Calculated properties

When GaN (P63mc) with Mg on 6.25% of the Ga sites (2.7×10²¹ cm⁻³) (periodic array of neutral dopants, at the undoped r2SCAN lattice, no spin-orbit coupling) is calculated with LAK on r2SCAN geometries (remark: not checked against measurements), the shift of the valence band edge on doping (aligned at the host's cores) is 0.103 eV, the spectral weight kept by the valence band edge is 82 %, the share of the valence band edge on Mg is 1.1 %, the spin splitting of the valence band edge (minority minus majority) is 0.117 eV, the shift of the conduction band edge on doping (aligned at the host's cores) is 0.180 eV and the spectral weight kept by the conduction band edge is 97 %.
We ran PBE0-D3(BJ) on r2SCAN+rVV10 geometries on the reaction Si-N + H2 → Si-H + H-N of one molecule with one Si-N bond in amorphous Si2N2O (at one 1.69 Å bond picked as typical, with the attacked Si bonded to 1 O and 3 N, and the leaving N to 3 Si at angles of 90° and 156° to the bond) (remark: not checked against measurements; a learned potential made the glass) and found that its energy of the molecule beside the bond before it reacts (relative to the free gas and the empty glass) is 0.23 eV.
When the gas-phase reaction e + RuS → Ru⁺ + S + 2e is calculated with r2SCAN-D4//ωB97X-D3(BJ) (remark: not checked against measurements; includes a large, rough spin-orbit shift; an atom's spin-orbit lowering may be too small), the thermochemical threshold energy at 0 K is 11.88 eV.
We ran LAK on r2SCAN geometries on an O atom (bonded to 2 In, 1 Ga and 1 Zn; 3.26 Å from the defect) at an O vacancy (charge 0; the missing O was bonded to 3 In and 1 Ga; nearest metals In at 1.9 Å, In at 2.0 Å, In at 2.5 Å, Ga at 2.5 Å and Ga at 2.9 Å) in amorphous InGaZnO4 (remark: such values missed their lab check; a learned potential made the glass) and found that its quadrupole coupling C_Q of ¹⁷O is -2.70 MHz.
When the reaction of adsorbed TiBr₄ with adsorbed AlCl₃ to give adsorbed AlBrCl₃ and adsorbed TiBr₃ on Al-terminated γ-TiAl(110) is calculated with rev-vdW-DF2 (remark: this method puts whole depositions too far uphill), the reaction energy (each species adsorbed separately) is 0.61 eV.
When the gas-phase ion-pair formation e⁻ + InMe2(NHtBu) → InMe2⁻ + NHtBu⁺ (rearranged) + e⁻ is calculated with PBE0-D3(BJ)//ωB97X-D3(BJ) (remark: not checked against measurements), the thermochemical threshold energy at 0 K is 6.65 eV.
We ran r²SCAN on amorphous GeO₂ with one added Na atom (net charge +1, mean of per-cell minimum-energy sites) (remark: a learned potential made the glass) and found that its Bader charge of Na is 0.91 e and its net spin moment is 0 μB.
We ran HSE on V_O defect in amorphous In-Ga-Zn oxide, In/Ga/Zn = 1/4/1 (174-atom cell, configuration 2) (remark: a learned potential made the glass; not checked against measurements) and found that its long-range migration barrier from the deepest site (charge +2) is 1.26 eV.
When free-standing pristine h-BN monolayer with one Sc adatom (adsorbed state, relaxed) is calculated with r2SCAN+rVV10, the Bader charge of Sc is 0.54 e, the Hirshfeld moment of Sc is 2.13 μB, the net spin moment is 3 μB, the shortest Sc-N distance is 2.53 Å and the shortest Sc-B distance is 2.54 Å.
When the gas-phase abstraction MoI4 + H → MoI3 + HI is calculated with transition-state theory with Eckart tunneling on PW6B95-D3(BJ)//ωB97X-D3(BJ) (remark: not checked against measurements; in ωB97M-V at 300 °C it's limited by collisions, so only an upper bound; a lower saddle may exist; overstated, as the saddle lies below the reactants), the log10 of the rate constant in cm³ molecule⁻¹ s⁻¹ (100 °C, high-pressure limit) is -8.7, the log10 of the rate constant in cm³ molecule⁻¹ s⁻¹ (200 °C, high-pressure limit) is -8.6, the log10 of the rate constant in cm³ molecule⁻¹ s⁻¹ (300 °C, high-pressure limit) is -8.6 and the log10 of the rate constant in cm³ molecule⁻¹ s⁻¹ (400 °C, high-pressure limit) is -8.5.
When the gas-phase dissociative ionization e⁻ + SnH3(OiPr) → SnH3 + OiPr⁺ (rearranged) + 2 e⁻ is calculated with CCSD(T)//ωB97X-D3(BJ) (remark: not checked against measurements), the thermochemical threshold energy at 0 K is 9.11 eV.
When one Fe atom on free-standing monolayer 1H-MoS2 with three empty S columns about one ring (where it lands, in a periodic sheet of 75 atoms) is calculated with HSE06+rVV10 on r2SCAN+rVV10 geometries, the highest filled level relative to the vacuum (on the atom's side) is -5.91 eV and the lowest empty level relative to the vacuum (on the atom's side) is -5.04 eV.
When one adsorbed gold atom on the (111) surface of Au is calculated with transition-state theory on PBEsol with r2SCAN+rVV10's prefactor (remark: the same calculation in r2SCAN+rVV10 missed its lab check on barriers), the rate per path of hopping in the easiest direction (25 °C) is 5.7e+09 s⁻¹, the rate per path of hopping in the easiest direction (100 °C) is 1.7e+10 s⁻¹ and the rate per path of hopping in the easiest direction (250 °C) is 6.1e+10 s⁻¹.
We ran LAK ΔSCF on r2SCAN geometries on the O atom (of those within 4 Å) whose 1s level changes most at interstitial H (charge -1) in gallium zinc oxide (amorphous, 1 Ga per 2 Zn) (remark: not checked against measurements; a learned potential made the glass; without the cell's charged background, about 0.2 eV higher per unit of positive charge; some sites include a lasting rearrangement of the glass; most sites probably have a lower form) and found that its core-level O 1s binding-energy shift (relative to its element's mean in the defect-free film, mean over 8 sites) is -0.13 eV, its core-level O 1s binding-energy shift (relative to its element's mean in the defect-free film, lowest of 8 sites) is -0.74 eV and its core-level O 1s binding-energy shift (relative to its element's mean in the defect-free film, highest of 8 sites) is 0.13 eV.
We ran harmonic transition-state theory on optB88-vdW//rev-vdW-DF2 on the reaction cyclo[CH2CH2CHCHCH]* → CpH* + H* on Co/Si-terminated CoSi(100) (remark: the same calculation in rev-vdW-DF2 missed its lab check on barriers) and found that its log10 of the forward rate constant in s⁻¹ (200 °C) is 2.6, its log10 of the forward rate constant in s⁻¹ (300 °C) is 4.4, its log10 of the forward rate constant in s⁻¹ (400 °C) is 5.6 and its log10 of the backward rate constant in s⁻¹ (300 °C, per site at unit coverages) is 7.9.
When the gas-phase dissociative ionization e⁻ + CoCp2 → CoCp⁺ + Cp + 2 e⁻ is calculated with ωB97M-V//ωB97X-D3(BJ) (remark: not checked against measurements; a ground state's spin is unsure), the thermochemical threshold energy at 0 K is 10.25 eV.